compound; system; method; remark; Zn 2p3/2 core-level shift with respect to the substrate line [eV]; initial-state component of the Zn 2p3/2 binding energy shift with respect to the substrate line [eV]
hydroxylated wz-ZnO(0001) (5.6 μ-OH nm⁻²); "surface Zn atom (bonded to 3 O, and to N of the adsorbate; 1.2 Å below the adsorbate-free surface's top heavy atom; one of 2 alike) beside intact adsorbed SiMe2(NMe2)2, coverage 0.92 per nm²"; r2SCAN ΔSCF on r2SCAN+rVV10 geometries; "its lab check passed, but had no case like this; the slab has an unscreened polarization field; the slab's own field lowers the top's lines by roughly 0.2 eV against the substrate's; a bond of the surface opens"; 0.21; 0.17